DFT results

Q: What does rev-vdW-DF2//r²SCAN+rVV10 give for the etch step (*O)3Si(CH3) + HF(g) + HF(g) → (*O)2SiF(CH3) + *OH + HF(g) (HF breaking the Si-O back bond, with a second HF as the proton's relay) on a-SiO2 with 4.1 Si-CH3 groups/nm² (scission of the 1.62 Å bond at the Si with starting bonds Si-O 1.62, 1.64, 1.67 Å and Si-C 1.85 Å, in-plane cell area 1.45 nm²) (remark: not checked against measurements; one patch of a glass that a learned potential made; one site of one small amorphous model)?
A: The coadsorption energy E_coads of both reactant molecules (negative = bound) is -0.88 eV and the reaction energy from separated reactants to separated products at the most favorable site found is -2.04 eV.

Task: estimate the HSE06-D3(BJ)//r²SCAN+rVV10 with a ωB97M-V cluster correction result for the etch step (*Si)2(*SiH)Si(OH) + H2O(g) + NH3(g) → (*Si)(*SiH)Si(OH)2 + *SiH + NH3(g) (H2O breaking the Si-Si back bond, with NH3 as the proton's relay) on (100) silicon with a 2×1 dimer reconstruction and every dimer atom singly H-terminated (in-plane cell area of 1.18 nm²) (remark: not checked against measurements).
Answer: coadsorption energy E_coads of both reactant molecules (negative = bound) -0.95 eV, energy of the separated products relative to the separated reactants -0.41 eV, E(adsorbed products) − E(separated reactants) -0.93 eV and desorption energy E_des of the volatile product 0.51 eV

Task: estimate the HSE06-D3(BJ)//r²SCAN+rVV10 with a ωB97M-V cluster correction result for the etch step (*Ge)2(*GeH)GeF + HF(g) + HF(g) → (*Ge)2GeF2 + *GeH2 + HF(g) (HF breaking the Ge-Ge dimer bond, with a second HF as the proton's relay) on Ge(100)-(2×1), with one H on each dimer atom (1.28 nm² cell) (remark: not checked against measurements).
Answer: coadsorption energy E_coads of both reactant molecules (negative = bound) -0.86 eV, energy of the separated products relative to the separated reactants -0.65 eV, E(adsorbed products) − E(separated reactants) -1.05 eV and desorption energy E_des of the volatile product 0.39 eV

Q: What does RPBE//r²SCAN+rVV10 give for the etch step (*N)2(*NH)Si(NH2) + HF(g) + NH3(g) → (*N)2(*NH)SiF + NH3(g) + NH3(g) (HF replacing NH2, with NH3 as the proton's relay) on (0001) surface of β-Si3N4 with 6.0 NH2 nm⁻² and 6.0 NH nm⁻² (cell area 1.50 nm²) (remark: not checked against measurements)?
A: The coadsorption energy of the two molecules before reaction (negative = bound) is -0.66 eV and the net reaction energy including product desorption, relative to the separated reactants is -1.14 eV.